Simulation summary

H4MnO2BrCl in Cm, monoclinic was studied in DFT-PBEsol (remark: not the ground state), where its formation enthalpy equals -1.0 eV/atom.
Within DFT-PBEsol, a (100) slab of HfZrC in Pmn2_1, orthorhombic (6.6 Å thick film) is found to have a work function φ of 3.2 eV.
Within DFT-PBEsol, a neutral Zr vacancy in Zr2GeSiO8 in P-4m2, tetragonal (supercell of 24 atoms) is found to have a calculated largest Eg near the Fermi energy of 3.856 eV and a calculated electronic gap between occupied and empty levels of 0.138 eV.
Within DFT-r2SCAN, CaSn3S4 in Pm-3m, cubic is found to have a bulk modulus B of 59 GPa.
Within DFT-PBE, the (10-10) surface of ZrTa2C3 in P-3m1 (5.6 Å film) is found to have a γ_surf of 3.6 J/m^2.
Neutral interstitial C in TiHfCN in R-3m, rhombohedral (vs. pure elements, 32 atoms/cell) was studied in DFT-PBE (remark: doubtful: it includes the strain energy of another functional's geometry), where its energy of formation equals 5.2 eV.
Within PET-MAD-S 1.6 (machine-learned potential), neutral Zn on the Pd site in L10 PdZn in P4/mmm, tetragonal (32-atom host supercell, Zn-rich regime) is found to have an energy of formation of 0.0 eV.
Within DFT-PBE, a (100) slab of MgAl2 in Cmcm, orthorhombic (8.3 Å thick film) is found to have a mean nearest-neighbour (NN) spacing of 2.874 Å, a slab thickness between the outermost nuclei of 6.935 Å and a separation of the closest pair of atoms of 2.833 Å.
Within DFT (LDA), HfTiSe2Te2 in P2/m, monoclinic is found to have a near-Fermi-level density of states (DOS, window half-width ≈ 0.2 eV) of 0.304 states/eV per atom.
Within DFT (LDA), Cs2PbGeI6 in Pmc2_1, orthorhombic is found to have an average electron effective mass of 0.49 m₀.
A (10-10) slab of Ti2Ga in P6_3/mmc, hexagonal (11.6 Å thick film) was studied in DFT-PBEsol, where its mean nearest-neighbour (NN) spacing equals 2.595 Å, its slab thickness between the outermost nuclei equals 10.39 Å and its separation of the closest pair of atoms equals 2.555 Å.
The (111) surface of L12 PdAu3 in Pm-3m (7.1 Å film) was studied in vdW-DF2 (remark: doubtful), where its near-Fermi-level density of states (DOS, window half-width ≈ 0.2 eV) equals 0.268 states/eV per atom.
Within DFT-r2SCAN, Hf4Zr2CN5 in Cm, monoclinic is found to have an average nearest-neighbor distance around N (CN = 6) of 2.285 Å and an average nearest-neighbor distance around C (CN = 6) of 2.260 Å.
Within MACE-MPA-0 (machine-learned potential), a 2D form of VCrBr3Cl3 (remark: doubtful: the cell and its end members may not have kept one structure) is found to have a mixing enthalpy ΔH_mix with respect to VCrCl6 and VCrBr6 in the same 2D structure of 0.714 meV per atom.
WMoO6 in Pm, monoclinic was studied in LAK, where its calculated band gap equals 1.8 eV.
A neutral Zn vacancy (next to 1 S and 3 Se) in Zn3SSeTe in P3m1, trigonal (vs. pure elements, 36 atoms/cell) was studied in r2SCAN+rVV10 (remark: doubtful: it includes the strain energy of another functional's geometry), where its energy of formation equals 3.4 eV.